When a dangling bond on an As atom back-bonded to one As, one Ga and one In, near the interface between Al2O3 and In0.5Ga0.5As(001) terminated by As (1.4 Å into the In0.5Ga0.5As from interface 2, the lower As-terminated (001) face of In0.5Ga0.5As against Al2O3, total charge 0, reaction: As• + HF → As-F + H) is calculated with r2SCAN (remark: one path at one site in one model; not checked against measurements), the reaction energy from separated reactants to separated products is 1.91 eV.

When the removal of one surface atom as SiI3(g) on initially bare Si(100), with buckled dimers (p(2×2)), after adsorbing 10.2 I per nm² (1.18 nm² cell) is calculated with RPBE//r2SCAN+rVV10 (remark: not checked against measurements; a rebuilt layer, which a real surface needn't reach; an upper bound), the removal energy (at the easiest site found, with any ligands taken from the surface) is 0.15 eV.

When the reaction Co(Me-amd)2(g) + Si2H6(g) → CoSi2(s) + 2 CH3CHNCH3(g) + 2 HCN(g) + 4 H2(g) (Me-amd: N,N'-dimethylacetamidinate) is calculated with ωB97M(2) with measured sublimation enthalpies and rev-vdW-DF2's formation energy of the solid (remark: the same calculation in ωB97M-V missed its lab check), the reaction enthalpy at 298 K is 0.11 eV.

We ran r2SCAN ΔSCF on the Cd_Ga-Sn_Ga complex in wurtzite gallium(III) nitride (charge 0, atom: Cd with 4 N at 2.16 to 2.21 Å, part of the defect) (remark: such values missed their lab check, which had only other elements) and found that its core-level Cd 3d binding-energy shift (relative to Cd on Ga's site at charge -1) is 0.46 eV, its initial-state part of the Cd 3d shift (relative to Cd on Ga's site at charge -1) is 0.47 eV and its final-state (screening) part of the Cd 3d shift (relative to Cd on Ga's site at charge -1) is -0.01 eV.

When an O atom (bonded to 3 In and 1 Ga; 2.59 Å from the defect) at an O vacancy (charge 0; the missing O was bonded to 4 In; nearest metals In at 1.6 Å, In at 2.2 Å, In at 2.2 Å, In at 2.6 Å and In at 3.6 Å) in amorphous In-Ga oxide (In:Ga = 2:1) is calculated with r2SCAN (remark: not checked against measurements; a learned potential made the glass; with the core hole its sign may differ), the initial-state O 1s binding-energy shift (relative to its element's mean in the defect-free film) is 0.48 eV and the initial-state O 1s binding-energy shift (relative to the same atom without the defect) is 0.33 eV.

We ran r2SCAN+rVV10 on the band of the antisymmetric deformation of CH3 bonded to Ga (2 modes per cell) at the reacting site after the step GaMe3 → GaMe2* + Me* on bare Mo(110) (1.1 nm² cell) (remark: such values missed their lab check in r2SCAN+rVV10; the product may have lower forms) and found that its harmonic wavenumber (intensity-weighted mean) is 1433 cm-1 and its harmonic wavenumber with D in place of H is 1038 cm-1.

We ran PBEsol on the band of the O-H stretch of hydrogen-bonded OH bonded to Hf and In (one mode per cell) at the reacting site after the step O-H* + InMe3 → O-InMe2* + CH4 on hydroxylated m-HfO2(-111) (2.3 terminal OH and 2.3 μ-OH per nm²) (computational cell 1.3 nm² in area) (remark: such values missed their lab check in r2SCAN+rVV10; another conformer than in r2SCAN+rVV10; noisy force constants; the product may have lower forms) and found that its harmonic wavenumber is 3579 cm-1.

When CHCHCCHCHC adsorbed on Rh(100) is calculated with r2SCAN+rVV10//rev-vdW-DF2 (remark: the same calculation in rev-vdW-DF2 missed its lab check), the formation energy (against CH4(g) and H2(g)) is 5.60 eV.

When a Ti_i center in indium aluminum arsenide InAl3As4 [#215] (chemically ordered alloy) is calculated with DD-RSH-CAM, the distance from the Ti atom to its nearest neighbour, Al (charge +2) is 2.72 Å, the distance from the Ti atom to its nearest neighbour, Al (charge +1) is 2.66 Å and the distance from the Ti atom to its nearest neighbour, Al (charge 0) is 2.65 Å.

When the reaction cyclo[C(CH)CHCHCHCH]* → cyclo[C(C)CHCHCHCH]* + H* on Si-terminated HfSi(210) (axes b < c < a) is calculated with harmonic transition-state theory on optB88-vdW//rev-vdW-DF2 (remark: the same calculation in rev-vdW-DF2 missed its lab check on barriers), the log10 of the forward rate constant in s⁻¹ (200 °C) is 5.5, the log10 of the forward rate constant in s⁻¹ (300 °C) is 6.8, the log10 of the forward rate constant in s⁻¹ (400 °C) is 7.8 and the log10 of the backward rate constant in s⁻¹ (300 °C, per site at unit coverages) is 8.1.

We ran r2SCAN+rVV10 on a parallel bilayer of GaSe-type AlSe on ZrS2 sliding from AbC AbbA to AbC BccB stacking (sites labeled bottom to top, uppercase for anions and lowercase for cations, strained to the same lattice parameter) (remark: not checked against measurements) and found that its lattice constant is 3.710 Å, its biaxial strain of the ZrS2 layer is 0.90 %, its biaxial strain of the GaSe-type AlSe layer is -0.84 %, its change in the electrostatic potential step (vacuum above minus below) is -25.8 mV, its switchable 2D polarization (half the magnitude of the change in the vertical dipole per area) is 0.114 pC/m and its interlayer binding energy (in AbC AbbA stacking) is 15.79 meV/Å².

We ran DD-PBE0 on HSE06 geometries on Ge on Si's site next to Sn on Si's site in α-quartz SiO2 [P3221] (charge -1, spin 1/2, about C1 symmetry, nucleus: O with 1 Si at 1.59 Å and 1 Sn at 2.02 Å, 2.02 Å from the atom with the most spin) (remark: a lower, rearranged state exists; the sign means little, as η is near 1) and found that its quadrupole coupling eQVzz/h of ¹⁷O is 3.79 MHz.

We ran r2SCAN on r2SCAN+rVV10 geometries on the 180° DW on (010) in o-Hf0.964Si0.036O2 (Pca21) (tetragonal order parameter reversed, polar layers in phase, local symmetry Pbca, one randomly generated arrangement with 168 sites) (remark: not checked against measurements) and found that its wall energy is -3 mJ/m² and its mean barrier for the wall to move one step, held flat (with oxygen staying in its cation tetrahedron) is 491 mJ/m².

When a Zn atom (neighbours O at 1.84, 1.88 and 1.92 Å; nearest metal Zn at 2.71 Å; 2.68 Å from the defect) at an O vacancy (charge +2; the missing O was bonded to 1 In and 3 Zn; nearest metals Zn at 1.8 Å, Zn at 2.0 Å, In at 2.7 Å, Zn at 2.7 Å and In at 3.3 Å) in non-crystalline In-Zn oxide of metal composition In:Zn = 2:1 is calculated with r2SCAN ΔSCF (remark: not checked against measurements; a learned potential made the glass; without the cell's charged background, about 0.2 eV higher per unit of positive charge), the core-level Zn 2p binding-energy shift (relative to its element's mean in the defect-free film) is 0.46 eV.

When a Ga atom (bonded to 4 O; 3.81 Å from the defect) at an O vacancy holding one H (charge -1; as H on metal; the missing O was bonded to 1 In and 3 Ga; nearest metals Ga at 1.4 Å, Ga at 2.0 Å, Ga at 2.3 Å, In at 3.1 Å and Ga at 3.3 Å) in amorphous In-Ga oxide (In:Ga = 1:2) is calculated with HSE06 on r2SCAN geometries (remark: such values missed their lab check; a learned potential made the glass; metals trap two of the electrons, and in HSE06 such forms are almost never as stable as charge +1), the quadrupole coupling C_Q of ⁷¹Ga is 17.3 MHz.

When Mn replacing Ni at a (011) twin boundary in NiSi (MnP-type) (solute concentration per unit boundary area: 3.01 nm⁻²) is calculated with r2SCAN, the shortest Mn-Si distance is 2.22 Å, the shortest Mn-Ni distance is 2.62 Å, the Bader charge of the Mn solute is 0.02 e and the expansion normal to the boundary, relative to the clean one is -0.02 Å.

We ran HSE06 on r2SCAN geometries on iron replacing silicon at the carbon-core 90° Shockley partial basal dislocation in silicon carbide [#186] (4H polytype, Burgers vector 1/3⟨1-100⟩, line along ⟨11-20⟩, glide plane (0001), core structure: glide set, with the double-period reconstruction, one defect per 12.3 Å of line) (remark: not checked against measurements) and found that its most stable charge state (at the core, Fermi level at mid-gap) is 0.00 e, its most stable charge state (in the bulk, Fermi level at mid-gap) is -1 e, its transition level above the bulk valence band (0/-1, at the core) is 1.62 eV, its transition level above the bulk valence band (-1/-2, at the core) is 2.62 eV, its transition level above the bulk valence band (+2/+1, in the bulk) is 0.07 eV and its transition level above the bulk valence band (+1/0, in the bulk) is 0.41 eV.

When the reaction In-O + NH3 → In-NH2 + H-O of one molecule with one In-O bond in InGaZnO4 (amorphous) (single 2.12 Å bond chosen for low ETS, 6 O around the attacked In, 1 Zn and 2 In around the leaving O, whose other bonds make 116° and 138° with this one) is calculated with r2SCAN+rVV10 (remark: this method missed its lab check on reaction energies; a learned potential made the glass; other bonds change too; the search is unsure in glasses with a metal), the free energy of reaction (each gas at 1 bar, 25 °C) is 0.97 eV, the free energy of reaction (each gas at 1 bar, 400 °C) is 1.63 eV and the free energy of reaction (each gas at 1 bar, 900 °C) is 2.45 eV.

We ran r2SCAN on the Si_Ga-Zn_Ga complex in zinc-blende gallium(III) arsenide [#216] (charge 0, Cs symmetry, local vibrational mode: the 3rd highest of 3) and found that its harmonic wavenumber is 367 cm-1, its harmonic wavenumber (64-site cell, one k-point) is 370 cm-1 and its harmonic wavenumber (³⁰Si in place of ²⁸Si at the defect's Si) is 357 cm-1.

When V_O + H near the interface of amorphous Al2O3 on beta-Ga2O3(-201) (z = 0.7 Å into amorphous Al2O3, with z = 0 at interface 2) is calculated with HSE06 (remark: one site in one model; not checked against measurements), the binding energy (positive if bound) relative to a free H atom (charge +1 before and after) is 3.40 eV and the binding energy (positive if bound) relative to a free H atom (Fermi level at the CBM of β-Ga2O3) is 2.90 eV.

We ran r2SCAN on Zr at an Ta site in a-Ta40W35Si25 (averaged over the different sites) (remark: a learned potential made the glass) and found that its Bader charge of Zr is 1.29 e, its Bader volume of Zr is 13.1 Å³, its magnetic moment of Zr is 0 μB and its distance from Zr to its nearest atom is 2.59 Å.

We ran RPBE on r2SCAN geometries on palladium diffusing by the vacancy mechanism in titanium aluminum carbide Ti2AlC [#194] (Al-site substitutional–vacancy pair, vacancy also on the Al site) (remark: not checked against measurements) and found that its solute-vacancy binding energy (positive if they attract) is 0.16 eV.

We ran PBEsol on a single W adatom on monolayer h-BN under 1.5% of biaxial tension (remark: the same calculation in r2SCAN+rVV10 missed its lab check on metal adatoms; a closer site of lower spin may have been missed; functionals disagree on its spin) and found that its adsorption energy from the free atom (negative if bound) is -0.372 eV.

We ran ωB97M-V/SMD//B3LYP-D4 on Si–O bond scission in SiF3-OSi(OH)3, a molecular model of SiO2, via acidic hydrolysis with H3O⁺ in water (1 M etchant, 2 more waters treated explicitly, associative channel) (remark: this method missed its lab check; probably too high, as the hydronium must stay beside the bond) and found that its electronic energy of the reactant complex relative to the separated reactants is -33.7 kJ/mol, its electronic energy of the first transition state relative to the separated reactants (Si-O forms) is -25.2 kJ/mol, its electronic energy of the first intermediate relative to the separated reactants (adduct) is -29.2 kJ/mol, its electronic energy of the second transition state relative to the separated reactants (Si-O forms) is -5.1 kJ/mol, its electronic energy of the second intermediate relative to the separated reactants (adduct) is -20.6 kJ/mol and its electronic energy of the third transition state relative to the separated reactants (H transfer) is -11.7 kJ/mol.